Task: estimate the DLPNO-CCSD(T)/CBS//B3LYP-D4 plus ωB97M-V/SMD solvation result for aqueous Si-Sn scission with F⁻ as the etching species (SiF3-SnH3 cluster for SiGeSn) (3 further explicit waters, etchant at 1 mol/L, associative path) (remark: this method missed its lab check).
Answer: Gibbs free energy of the product complex relative to the separated reactants at 25 °C -111.5 kJ/mol